First-principles data

monoclinic HfIr2 in #12; r2SCAN meta-GGA; imaginary part of the interband dielectric function at 3 eV: 22; imaginary part of the interband dielectric function at 5 eV: 14